Simulation summary

Compound, Case, Theory, Remark, IP [eV]
Sn3PbO4, "freestanding sheet, uniaxial strain of -1.6% in the sheet plane, transverse to the shortest primitive vector", optB86b-vdW, doubtful, 5.60
Re3Te2Se2Br, "sheet, +0.5% biaxial strain in its plane", HSE06@PBE, -, 6.30
tin diselenide (SnSe2), freestanding sheet, PBE, -, 6.05
BiScSeTe2, "freestanding sheet, +2.4% uniaxial strain along the shortest lattice vector", PBEsol, -, 5.46
W2MoS6, "freestanding sheet, uniaxial strain of +1.6% in the sheet plane, transverse to the shortest primitive vector", PBE, -, 5.60
Sb2Se3, sheet, PBE, -, 5.49
chromium silicon telluride (CrSiTe3), freestanding sheet, RPBE, -, 4.91
SnSSe, freestanding sheet, HSEsol, doubtful, 6.07
Ge2PBr, "sheet, -2% biaxial strain in its plane", LDA, -, 5.49
ScFeCl6, freestanding sheet, PBEsol, -, 7.29
molybdenum disulfide (MoS2), "freestanding sheet, in-plane uniaxial ε = +1.6%, ⊥ shortest lattice translation, other dimensions kept constant", LDA, -, 5.98
ZrNBr, sheet, r²SCAN, -, 6.78